- Cs₂Zn₃SiAs₄ (space group C222): HSE theoretical bandgap energy 0.79 eV
- CaLaPdPt (space group Amm2): r²SCAN ε″ (interband, 0.5 eV) 40, ε″ (interband, 0.75 eV) 21, ε″ (interband, 1 eV) 12, ε″ (interband, 1.25 eV) 17, ε″ (interband, 1.5 eV) 19, ε″ (interband, 2 eV) 13